First-principles data

With r²SCAN+rVV10, we obtain for (Zn, W):ZrO2, antipolar orthorhombic Pbca, Zn/(all cations) = 3.12%, W/(all cations) = 3.12% (fully relaxed, single Zr30ZnWO64 SQS) an effective CN of Zn of 5.9, a mean bond length of zinc atoms of 2.157 angstrom, an effective CN of Zr of 6.8, a mean bond length of zirconium atoms of 2.146 angstrom, an effective CN of W of 6.6 and a mean bond length of tungsten atoms of 1.981 angstrom.